{"formula": "Bi₄Se₃S₃", "case": "two-dimensional (2D) nanosheet", "xc": "r2SCAN+rVV10", "ionization potential [eV]": 4.93}
{"formula": "zinc(II) chloride", "case": "two-dimensional (2D) nanosheet", "xc": "PBE+U", "ionization potential [eV]": 8.01}
{"formula": "moly disulfide", "case": "two-dimensional (2D) nanosheet, under an in-plane biaxial strain of +2.4%", "xc": "r2SCAN meta-GGA", "ionization potential [eV]": 5.93}
{"formula": "tungsten(IV) selenide", "case": "two-dimensional (2D) nanosheet", "xc": "r2SCAN meta-GGA", "ionization potential [eV]": 5.34}
{"formula": "W2MoSe6", "case": "sheet, on the lattice of W2MoS6", "xc": "DFT (PBEsol)", "ionization potential [eV]": 5.07}
{"formula": "GeBi2Te4", "case": "sheet, -0.5% uniaxial strain in its plane, at right angles to a shortest lattice vector", "xc": "revPBE", "remark": "doubtful", "ionization potential [eV]": 4.59}
{"formula": "VSSe", "case": "sheet, -0.5% biaxial strain in its plane", "xc": "PBE+U", "remark": "doubtful", "ionization potential [eV]": 6.31}
{"formula": "Al₂SeS", "case": "two-dimensional (2D) nanosheet", "xc": "PBEsol+SOC", "ionization potential [eV]": 6.05}